Ti3TaAl8 [Cm] | PET-OMAD-S (machine-learned potential) | bulk modulus B_0 111 GPa
ordered PbS0.8Se0.2 [I4/mmm] | DFT-LDA | bulk modulus B_0 63 GPa
AgAl6 [R-3] | EAM (force field) | bulk modulus B_0 89 GPa
ordered K0.75Na0.25InTe2 [P422] | PET-OMAD-S (machine-learned potential) | bulk modulus B_0 19 GPa
Cd5Zn2S7 [R3m] | MACE-MPA-0 (machine-learned potential) | bulk modulus B_0 54 GPa
PdNiGeSi [Pmc2_1] | SevenNet-0 (machine-learned potential) | bulk modulus B_0 151 GPa
InGa2B3N3P3 [P31m] | DFT (r2SCAN) | bulk modulus B_0 160 GPa
ordered In0.5Ga1.5P0.5Sb0.5Bi [Cm] | PET-OMAD-S (machine-learned potential) | bulk modulus B_0 47 GPa
ordered Ta0.5Nb0.5B [Amm2] | DFT (PBEsol) | bulk modulus B_0 291 GPa
TiMoN [Imma] | MACE-MPA-0 (machine-learned potential) | bulk modulus B_0 224 GPa
ordered PbSe0.25S0.75 [Pm-3m] | DFT (PBE) | bulk modulus B_0 51 GPa
Li2ScBiS4 [C2/m] | DFT (PBE) | bulk modulus B_0 43 GPa